substitutional tin (Sn_Zn) with additional hydrogen near the a-Al$_2$O$_3$/a-InGaZn$_4$O$_7$ heterointerface, at a depth of 2.3 Å in amorphous InGaZn$_4$O$_7$ from interface 1; r²SCAN (remark: one site in one model; not checked against measurements); binding energy relative to interstitial H 6.9 Å into amorphous InGaZn$_4$O$_7$, bound positive, Fermi level at the amorphous InGaZn$_4$O$_7$ valence band edge: -0.64 eV; hydrogen binding energy with respect to interstitial H 6.9 Å into amorphous InGaZn$_4$O$_7$ (positive = bound), Fermi level in the middle of the amorphous InGaZn$_4$O$_7$ band gap: -0.64 eV; H binding energy relative to interstitial H 6.9 Å into a-InGaZn$_4$O$_7$, positive if bound, E$_F$ at the CBM of a-InGaZn$_4$O$_7$: -0.64 eV